Calculated properties

Within HISS, As_i^× in Ga2Al5As7 (#8) (42-atom supercell) is found to have a calculated largest Eg near the Fermi energy of 1.457 eV, a calculated occupied-unoccupied gap of 1.457 eV, a total spin moment per cell of 1 μ_B and a maximum local spin moment of 0.349 μ_B.
Within r²SCAN+rVV10, HfMoSn2Se8 (#12) is found to have an average distance between Sn and its 6 nearest neighbours of 2.716 Å.
CoNi5Zn6 (#65) was studied in PET-OMat-S (machine-learned potential), where its GH equals 36.67 GPa, its Young's modulus E in the Hill approximation equals 101.7 GPa, its νH equals 0.386, its longitudinal wave speed cL in a polycrystal equals 4.794 km s⁻¹, its aggregate shear-wave velocity VS equals 2.064 km s⁻¹ and its θD from the mean sound velocity equals 303.5 K.
Within HISS, a neutral O interstitial in La2PdCu3As4 (P-4m2) (30-atom cell) is found to have an average DOS within approximately ±0.4 eV of the Fermi level of 0.209 states/eV per atom.
Be_Te^× in BeZnTe2 (#115) (32-atom supercell) was studied in r²SCAN+rVV10, where its total spin moment per cell equals 2 μ_B and its maximum local spin moment equals 0.447 μ_B.
CrRh2Sn (I4/mmm) was studied in AM05, where its average DOS within approximately ±0.4 eV of the Fermi level equals 0.673 states/eV per atom and its maximum local spin moment equals 2.837 μ_B.
ordered Cd0.5Zn0.5S(100) (#115) (thickness t = 17.7 Å) was studied in Stillinger-Weber (force field), where its specific surface energy equals 1.02 J m⁻².
tetragonal yttrium niobate(101) (thickness t = 9.3 Å) was studied in r2SCAN meta-GGA, where its CBM depth below vacuum equals 1.66 eV.
Within SCAN+rVV10, Mn_Pt in hexagonal PtSn (25% Mn-doped) is found to have an average DOS within approximately ±0.4 eV of the Fermi level of 0.360 states/eV per atom, a spin polarization near EF of -1.38 %, a total spin moment per cell of 3.429 μ_B and a maximum local spin moment of 3.615 μ_B.
Within r2SCAN meta-GGA, Co_Cu in SrCu2O3 (#65) (8.33% Co-doped) (remark: doubtful: the cells may be in different spin or electronic states, so their differences needn't come from the stated change) is found to have an average DOS within approximately ±0.4 eV of the Fermi level of 0.210 states/eV per atom, a spin polarization near EF of 16.57 %, a total spin moment per cell of 1.617 μ_B and a maximum local spin moment of 1.907 μ_B.
A neutral F interstitial in LaCoN3 (C2/m) (30-atom cell) was studied in MS1, where its total spin moment per cell equals 0.999 μ_B and its maximum local spin moment equals 0.255 μ_B.
Within r2SCAN meta-GGA, YAu8Al2(110) (#12) (thickness t = 8.1 Å) is found to have an average DOS within approximately ±0.2 eV of the Fermi level of 0.312 states/eV per atom.
In3Al2NP4 (Cm) was studied in r2SCAN meta-GGA, where its lattice constant a equals 6.796 Å, its b lattice parameter equals 3.923 Å and its cell parameter along the c axis equals 16.16 Å.
Pd2B(010) (#58) (thickness t = 10.2 Å) was studied in HSE06 hybrid DFT, where its calculated electronic band gap equals 0.00 eV.
Within vdW-DF2, a (010) film of Ca2PbSnO6 (about 12 Å thick (on the ordered crystal's own axes), with Se for the outermost O) is found to have a CBM depth below vacuum of 5.84 eV.
Within r2SCAN meta-GGA, Ga8Al4As2BiSb9 (#156) (middle dopant–dopant configuration) is found to have a lattice constant a of 8.626 Å, a cell parameter along the c axis of 21.08 Å and a shortest Bi–Bi distance of 6.138 Å.